Calculated properties

Crystal, Space group, System, Functional, Result
In2SnSe3, P21/m, -, PET-OMat-S (machine-learned potential), heat of formation -0.4 eV atom⁻¹
orthorhombic Sr2Cu3ZnSn4, C222, "aluminum substitutional on tin (site 1 of 3), substituted fraction x = 1/12", DFT-r2SCAN, electronic DOS in a window of about ±0.4 eV centered on the Fermi energy 0.341 states/eV per atom
hexagonal CaAu2Al, P63/mmc, "nickel substitutional on gold, 25% Ni substitution", MS1, electronic DOS in a window of about ±0.4 eV centered on the Fermi energy 0.469 states/eV per atom
tetragonal Ni5Zn4In, P4/mmm, "neutral indium antisite on the nickel site (site 3 of 3), 40-atom simulation cell", DFT-PBEsol, electronic DOS in a window of about ±0.4 eV centered on the Fermi energy 0.454 states/eV per atom